Simulation summary

formula, system, method, remark, log10 of the rate constant of molecular desorption in s⁻¹ (250 °C)
amorphous SiO2 with 4.1 OH per nm², "MoO2Cl2 adsorbed on a full inhibitor layer of hexamethyldisilazane (bound by SiMe3(NHSiMe3) + H* → SiC3H9* + SiC3H11N; 2.8 per nm²), 1.45 nm² cell", transition-state theory on HSE06-D3(BJ)//r2SCAN+rVV10, not checked against measurements; one patch of a glass that a learned potential made; the slab has a lower form; with estimated vibrations, 12.5